BaLaBiCuO5 (P4mm, tetragonal) / r2SCAN+U / magnetic moment per atom: 0.00 μ_B/atom
Ca-La-In compound Ca5LaIn3 (P6_3/mcm, hexagonal) / DFT-r2SCAN / saturation magnetization: 0.049 T / spin polarisation P(EF): -6 %
Ba-Pd-Pt-Sn compound Ba2PdPt4Sn3 (P-4m2, tetragonal) / DFT-r2SCAN / avg. Bader vol. (Ba): 25.0 Å3 / avg. Bader vol. (Pd): 20.3 Å3 / avg. Bader vol. (Pt): 25.8 Å3 / avg. Bader vol. (Sn): 20.5 Å3
barium palladium gallium germanide (BaPdGa2Ge) (I4mm, tetragonal) / DFT-r2SCAN / Ga 4p orbital occupancy per atom: 2.1 / DOS-weighted average of E − EF over occupied Ga 4p states: -3.24 eV / Ge 4s orbital occupancy per atom: 1.5 / DOS-weighted average of E − EF over occupied Ge 4s states: -8.16 eV / Ge 4p orbital occupancy per atom: 3.1 / DOS-weighted average of E − EF over occupied Ge 4p states: -2.64 eV
calcium hafnium tungsten oxide (CaHf2WO8) (Cmmm, orthorhombic) / DFT-r2SCAN / theoretical VBM–CBM gap: 2.89 eV
calcium gold zinc germanide (Ca2AuZn4Ge3) (P-4m2, tetragonal) / DFT-r2SCAN / reflectance at 450 nm: 53 % / reflectance at 550 nm: 49 % / reflectance at 633 nm: 43 % / reflectance at 650 nm: 43 %
Zr2Ru3In (P4/mmm) / DFT-r2SCAN / electric field gradient (EFG) Vzz at zirconium nuclei: 1.25 ×10²¹ V/m² / EFG asymmetry parameter η at the Zr site: 0.00 / magnitude of the Zr quadrupole coupling constant: 5.33 MHz / highest Zr NQR frequency: 1.60 MHz / electric field gradient (EFG) Vzz at indium nuclei: -5.46 ×10²¹ V/m² / EFG asymmetry parameter η at the In site: 0.00
LiSb3O4Br2 (Amm2, orthorhombic) / DFT-r2SCAN / m*h,b: 0.64 m₀ / hole effective mass along the a axis: 1.0 m₀ / effective mass of holes in the c direction: 3.0 m₀
copper scandium sulfide (CuScS2) (R3m, rhombohedral) / r2SCAN shifted to the HSE06 gap / zero-frequency electronic refractive index: 2.80 / clamped-ion dielectric permittivity ε(∞): 7.81 / real refractive index (589 nm): 3.19 / optical birefringence (λ → ∞): 0.128 / birefringence Δn at 589 nm: 0.099 / photon energy at which the direct absorption coefficient reaches 1 μm⁻¹: 2.68 eV
zinc palladium fluoride (Zn2PdF6) (P-31m, trigonal) / DFT-r2SCAN / ΔEf: -2.17 eV per atom
bismuth copper oxide (BiCuO3) (Pnma, orthorhombic) / DFT-r2SCAN / electric field gradient (EFG) Vzz at bismuth nuclei: -30.8 ×10²¹ V/m² / EFG asymmetry parameter η at the Bi site: 0.05 / magnitude of the Bi quadrupole coupling constant: 314 MHz / highest Bi NQR frequency: 52.3 MHz / electric field gradient (EFG) Vzz at copper nuclei: -9.52 ×10²¹ V/m² / EFG asymmetry parameter η at the Cu site: 0.56
Na2MoO3(SeO3) (P2_13, cubic) / DFT-r2SCAN / electric field gradient (EFG) Vzz at molybdenum nuclei: 8.51 ×10²¹ V/m² / EFG asymmetry parameter η at the Mo site: 0.00 / magnitude of the Mo quadrupole coupling constant: 4.53 MHz / highest Mo NQR frequency: 1.36 MHz / electric field gradient (EFG) Vzz at selenium nuclei: -34.9 ×10²¹ V/m² / EFG asymmetry parameter η at the Se site: 0.00
nickel platinum oxide (NiPtO4) (Cmmm, orthorhombic) / r2SCAN+U / electric field gradient (EFG) Vzz at nickel nuclei: 0.24 ×10²¹ V/m² / EFG asymmetry parameter η at the Ni site: 0.41 / magnitude of the Ni quadrupole coupling constant: 0.931 MHz / highest Ni NQR frequency: 0.478 MHz
Pa2NHSe2 (Ibam, orthorhombic) / DFT-r2SCAN / Pa 6d orbital occupancy per atom: 2.0 / DOS-weighted average of E − EF over occupied Pa 6d states: -4.53 eV / Pa 5f orbital occupancy per atom: 1.7 / DOS-weighted average of E − EF over occupied Pa 5f states: -1.75 eV / N 2p orbital occupancy per atom: 3.7 / DOS-weighted average of E − EF over occupied N 2p states: -4.34 eV
TlMnGeSe3 (P2_1/m, monoclinic) / r2SCAN+rVV10 / mean net atomic charge of Tl from Bader analysis: 0.58 e / mean net atomic charge of Mn from Bader analysis: 1.15 e / mean net atomic charge of Ge from Bader analysis: 0.63 e / mean net atomic charge of Se from Bader analysis: -0.79 e
yttrium platinum silicide (Y3PtSi3) (C2/m, monoclinic) / DFT-r2SCAN / elastic stiffness constant C44: 76.3 GPa / elastic stiffness constant C55: 57.0 GPa / elastic stiffness constant C66: 70.7 GPa / elastic stiffness constant C15: 2.1 GPa / elastic stiffness constant C25: 5.5 GPa / elastic stiffness constant C35: 10.2 GPa
La2Mn2Ge2N (C2/m, monoclinic) / DFT-r2SCAN / ρλ along the worst axis: 179 ×10⁻¹⁶ Ω m²
Ag3Zn2Ga2 (C2/m) / DFT-r2SCAN / ΔEf: 0.02 eV per atom
Ta-W-Mn compound Ta4WMn (P4/mmm, tetragonal) / DFT-r2SCAN / unscreened intraband plasma energy: 5.90 eV / minimum principal-axis bare plasma energy ħω_p,min: 4.26 eV / energy of the lowest-lying plasmon: 22.45 eV / solar-weighted absorptance of an optically thick sample: 38 % / light transmittance τv of a 10 nm layer: 16 % / width of the hyperbolic frequency range: 0.00 eV
Ru3Pt (P-6m2) / DFT-r2SCAN / reflectance trough wavelength: 490 nm / R at the reflectance dip: 68 %
strontium copper silicide (SrCu2Si2) (I4/mmm, tetragonal) / DFT-r2SCAN / average interband ε₂ between 800 and 2500 nm: 14
Y-Rh-Pt-Zn compound Y3Rh2PtZn3 (P-62m, hexagonal) / DFT-r2SCAN / elastic stiffness constant C11: 147 GPa / elastic stiffness constant C12: 79.2 GPa / elastic stiffness constant C13: 97.6 GPa / elastic stiffness constant C33: 137 GPa / elastic stiffness constant C44: 45.1 GPa
Ca-Zn-Ga compound CaZn6Ga6 (Immm, orthorhombic) / DFT-r2SCAN / width of the hyperbolic frequency range: 0.00 eV / average interband ε₂ between 800 and 2500 nm: 103
barium rhodium germanide (Ba2Rh2Ge) (C2/c, monoclinic) / DFT-r2SCAN / reflectance at 450 nm: 47 % / reflectance at 550 nm: 48 % / reflectance at 633 nm: 51 % / reflectance at 650 nm: 50 %